Calculated properties

compound & symmetry & case & functional & result \\
\hline
Ta11TiAl3C9 & Cm & far pair & r2SCAN+SOC & density of states within about 0.4 eV of the Fermi level 0.278 states/eV per atom \\
VB3 & R-3m & neutral vanadium monovacancy, V-rich limit, 32-atom supercell & r²SCAN & formation energy 5.20 eV \\